DFT results

crystal & space group & case & method & volume per atom [Å3/atom] \\
\hline
Ti$_2$SeS & No. 164 & 2 + 2 superlattice & r2SCAN meta-GGA & 16.0 \\